[r2SCAN+rVV10] hexagonal Ta₄AlC₃ (0001)/cubic Cu₂O (111) stack (remark: this method failed a lab check: work of separation): work of separation = 3.60 J/m²
[r2SCAN+rVV10 with HSE06 band edges] orthorhombic Rb₂PtS₂ (011) deposited on orthorhombic Cu₃AsS₄ (010): valence band offset of Rb₂PtS₂ with respect to Cu₃AsS₄ = 0.275 eV, conduction band offset of Rb₂PtS₂ with respect to Cu₃AsS₄ = 1.72 eV
[r2SCAN+rVV10] cubic Ra (100)/rhombohedral Ti₂O₃ (011̄2) stack: work of separation = 0.919 J/m², d_min (film–substrate) = 2.62 angstrom, CPD = -0.549 eV
[r2SCAN+rVV10 with HSE06 band edges] cubic Ca₃SnO (100) deposited on hexagonal BaNiO₃ (112̄0): valence band offset of Ca₃SnO with respect to BaNiO₃ = 3.25 eV, conduction band offset of Ca₃SnO with respect to BaNiO₃ = 0.295 eV